Calculated properties

Compound & Symmetry & Case & Method & Remark & Result \\
\hline
HCOOH* dissociation to COOH* + H* on O/Mo(110) with 6.2 O atoms/nm² & - & 1.12 nm² cell & optB88-vdW//rev-vdW-DF2 & the same calculation in rev-vdW-DF2 missed its lab check on clean surfaces' barriers; the barrier may be too high, as the path starts above the reactants' lowest state; the layer rearranges into a higher form than its reference, and a lower one may exist & activation barrier relative to the adsorbed reactant 0.52 eV \\
bare tetragonal SrTiO3(001), TiO2-ended & - & ordered monolayer of the alcohol C18H38O (R-OH → RO* + H*, R = octadecyl, H* on a surface anion), 4.95 molecules per nm², 3 per cell & optB88-vdW on rev-vdW-DF2 geometries & not checked against measurements; protons moved, so the layer isn't quite the equation's product & SAM formation energy per molecule vs the unfunctionalized surface and gas-phase precursor (negative if exothermic) -3.49 eV \\
HI adsorbed on Ru(0001) precovered with 1.3 hfac per nm² & - & 1.59 nm² cell, hfac: hexafluoroacetylacetonate & RPBE//rev-vdW-DF2 & the same calculation in rev-vdW-DF2 missed its lab check on clean surfaces & surface binding energy of the adsorbate, Eb (negative if bound) -0.25 eV \\
TS for the homogeneous vapor-phase exchange of ligands that converts RuF₅ and SiH₂I₂ into RuF₄I and SiH₂FI & - & quartet path, step 3 of 3 & ωB97X-D3(BJ) & - & r_Si–F (bond formed during the reaction) 1.66 Å; Mayer bond order of the Si–F bond formed in the reaction 0.81 \\
m-O₂Zr & - & complex of Zr-site Sr and O-site Cl (Sr_Zr–Cl_O), charge -2, spin 1/2, on the O site with 3 Zr at a mean 2.09 Å, about C1 symmetry, nucleus: Sr with 6 O at 2.28 to 2.52 Å and 1 Cl at 2.74 Å, part of the defect, 3.64 Å from the atom with the most spin & r²SCAN on HSE06 geometries & - & nuclear quadrupole coupling constant of ⁸⁷Sr 58.0 MHz; net spin within the atom's Voronoi cell 0.001 electrons \\
amorphous SiOCN with 11% H (modelled as Si40O40N18C10H14) & - & reaction Si-C + HCl → Si-Cl + H-C of one molecule with one Si-C bond, at one 2.03 Å bond picked for a low transition state, with the attacked Si bonded to 1 O, 1 N and 2 C, and the leaving C to 4 Si at angles of 99°, 115° and 116° to the bond & PBE0-D3(BJ) on r²SCAN+rVV10 geometries & the glass is a bond-switching model & calculated electronic gap of the cell at k = 0 before the gas molecule enters 6.04 eV; calculated Γ–Γ gap of the periodic cell at the reactant-complex geometry 6.05 eV; calculated Γ-point band gap of the product supercell 6.03 eV \\
gaseous As(OMe)3 & - & name: trimethoxyarsine & binary-encounter-Bethe (BEB) theory on G0W0 levels//ωB97X-D3(BJ) & not checked against measurements & total electron-impact ionization cross section Q_ion(10 eV) 0.0133 Å²; total electron-impact ionization cross section Q_ion(12 eV) 0.498 Å²; total electron-impact ionization cross section Q_ion(15 eV) 2.01 Å²; total electron-impact ionization cross section Q_ion(20 eV) 5.68 Å²; total electron-impact ionization cross section Q_ion(30 eV) 11.4 Å²; total electron-impact ionization cross section Q_ion(50 eV) 16.5 Å² \\
Ni(iPr-amd)2 adsorbed on Al/Ni-terminated NiAl(110) precovered with 4.9 C2H5 per nm² & - & 1.64 nm² cell, iPr-amd: N,N'-diisopropylacetamidinate & rev-vdW-DF2 & this method missed its lab check on clean surfaces & surface binding energy of the adsorbate, Eb (negative if bound) -0.93 eV \\
the gas-phase protolysis AlCl3 + CH3CH2OH → Al(CH3CH2O)Cl2 + HCl & - & - & PW6B95-D3(BJ)//ωB97X-D3(BJ) & - & ΔH_rxn at 298 K 14.3 kJ mol⁻¹ \\
monoclinic HfO2 & P21/c & F on O's site next to Sc on Hf's site, charge +1, spin 1/2, on the O site with 3 Hf at a mean 2.08 Å, about C1 symmetry, nucleus: O with 3 Hf at 2.04 to 2.15 Å, 2.71 Å from the atom with the most spin & PBEsol on HSE06 geometries & - & ¹⁷O A_iso -5.87 MHz; electron–nuclear dipolar coupling constant T for ¹⁷O (A∥ = A_iso + 2T) -12.6 MHz; ¹⁷O NQCC 0.98 MHz; net spin within the atom's Voronoi cell 0.081 electrons \\
CH₃CH(CH₃)OH adsorbed on Rh(111) with a precoverage of 3.0 CH₂CHCH₂ nm⁻² & - & 1.01 nm² cell & optB88-vdW//rev-vdW-DF2 & the same calculation in rev-vdW-DF2 missed its lab check on clean surfaces & surface binding energy of the adsorbate, Eb (negative if bound) -0.79 eV \\
an extra Ag atom in amorphous SiO2 with one OH group to six Si & - & charge 0, mean over cells & PBEsol on r²SCAN geometries & not checked against measurements; the glass is a bond-switching model; a lower path may be missing & diffusion barrier for 10 Å of travel starting at the global-minimum site 0.70 eV \\
Be/Ti co-doped rocksalt GaN with 12.5% Be and 12.5% Ti on the cation sites & - & stress-free, one quasi-random Ga36Be6Ti6N48 cell & HSE06 on r²SCAN+rVV10 geometries & this method missed its lab check & calculated bandgap (counting any defect levels) 2.72 eV \\
NTi & Fm3̄m & ordered alloy formed by replacing 1 out of every 8 N atoms with S, neutral Ti8N7S cell of symmetry Fm-3m & PBEsol & - & lattice constant a_avg expressed for the parent unit cell 4.305 Å \\
CuCl adsorbed on Al-terminated θ-CuAl2(001) precovered with 5.5 Cu per nm² & - & 1.46 nm² cell & r²SCAN+rVV10//rev-vdW-DF2 & the same calculation in rev-vdW-DF2 missed its lab check on clean surfaces; an adsorbed state may be short-lived; the layer has a lower arrangement that the search missed & surface binding energy of the adsorbate, Eb (negative if bound) -4.11 eV \\
free-standing β-Ga₂O₃ (100) slab (C2/m phase) with 6 cation layers & - & indexed on a 12.2 × 3.0 × 5.8 Å cell, 2×1 cell, bare, doped with 1 In for Ga per 35 Å² cell, dopants in the middle layers & LDA on r²SCAN+rVV10 geometries & not checked against measurements & solution energy (taking up bixbyite In2O3 and giving off β-Ga2O3) 0.320 eV per In; absolute difference in vacuum-level step between the doped and undoped films 0.13 eV \\
substrate-free cubic CeO₂ film (Fm-3m fluorite phase, (100) orientation, 4 cation layers) & - & bare & r²SCAN+rVV10 & not checked against measurements & specific surface energy (mean of both faces) 1.89 J/m2; film energy relative to the bulk cubic (fluorite, Fm-3m) phase 866.4 meV per cation; absolute vacuum-level difference between the two surfaces 0.01 eV \\
short-circuited ZrB₂(0001)/Ga₀.₆₇Sc₀.₃₃N(0001)/ZrB₂(0001) capacitor with a wurtzite film and B-terminated electrodes & - & 8 cation planes thick, ordered alloy with zigzag chains of the rarer cation, AlB2-type ZrB2 strained to fit the film, abrupt single-domain model, planes counted from the interface that the polarization points away from & r²SCAN+rVV10 & not checked against measurements & DOS at the Fermi level in cation layer 1 0.013 per eV per cation; DOS at the Fermi level in cation layer 2 0.00076 per eV per cation; DOS at the Fermi level in cation layer 3 7.1e-05 per eV per cation; DOS at the Fermi level in cation layer 4 2.7e-05 per eV per cation; DOS at the Fermi level in cation layer 5 0.00014 per eV per cation; DOS at the Fermi level in cation layer 6 0.0010 per eV per cation \\
clean (001) face of TiSi₂ in the C54 structure & - & surface Ti atom (bonded to H and 8 Si, and to C of the adsorbate; level with the adsorbate-free surface's top heavy atom; one of 2 alike) beside intact adsorbed Ti(OiPr)4, coverage 0.64 per nm² & r²SCAN on r²SCAN+rVV10 geometries & the thin slab distorts; the surface is metastable, as it has a lower form & Bader effective charge of titanium in the ground state 1.24 e; atoms-in-molecules (AIM) charge on Ti with the core vacancy present and its charge counted 0.84 e \\
MoP & P6̄m2 & Mo-site Ag (Ag_Mo) & r2SCAN & - & partial charge on silver from Bader analysis 0.23 e; local magnetic moment on Ag 0 μB; relaxation volume ΔV_rel 6.3 Å3; nearest Ag–P separation 2.55 Å; nearest Ag–Mo separation 3.19 Å \\
amorphous Ga-Zn oxide (Ga:Zn = 2:1) & - & Ga atom (neighbours O at 1.83, 1.86 and 1.87 Å; H at 1.57 Å; nearest metal Ga at 2.98 Å; 1.57 Å from the defect) at an O vacancy holding one H (charge -1; as H on metal; the missing O was bonded to 2 Ga and 1 Zn; nearest metals Ga at 1.7 Å, Zn at 2.0 Å, Ga at 2.5 Å, Zn at 3.0 Å and Ga at 3.1 Å) & HSE06 on r²SCAN geometries & such values missed their lab check; a learned potential made the glass; metals trap two of the electrons & ⁷¹Ga C_Q 16.3 MHz; asymmetry parameter of the nuclear quadrupole interaction 0.61 \\
Ta(CH₃)₃Cl₂* + H* → Ta(CH₃)₃Cl* + HCl* at the Al-terminated (110) facet of Al₃Ta with 17.2 H per nm² already preadsorbed & - & 1.4 nm² cell & r²SCAN+rVV10//rev-vdW-DF2 & the same calculation in rev-vdW-DF2 missed its lab check on clean surfaces' barriers; the surface itself rearranges; the layer rearranges into a higher form than its reference, and a lower one may exist; the barrier may be too high, as the path starts above the reactants' lowest state; the search may have missed a lower arrangement of the layer; may include a further rebuilding of the surface; the path's real top is probably higher; a lower path may have been missed; only an estimate, as no saddle converged & E_act vs. separately adsorbed reactants 3.67 eV \\
GeS₂ (amorphous) & - & one HCl molecule & rev-vdW-DF2 on r²SCAN+rVV10 geometries & not checked against measurements; a learned potential made the glass; for the intact gas, which may also react with the glass & median over 5 cells of the minimum solution energy (relative to the free gas, negative if bound) -0.45 eV \\
gas-phase reaction Mo(MeCp)(CO)(NO) + Si(OH)(OSiH3)3 → MoH(OSi(OSiH3)3)(MeCp)(CO)(NO) & - & second reactant: a molecular model of a lone silanol; surface modeled: silica & ωB97X-D3(BJ) & the path may end in a higher isomer of the product & q_Hirshfeld(Mo) in the product 0.52 e \\